Computed values

With MACE-MPA-0 (machine-learned potential), we obtain for CoPtFe6 (P-6m2) (remark: not the ground state) a formation energy of 0.03 eV per atom.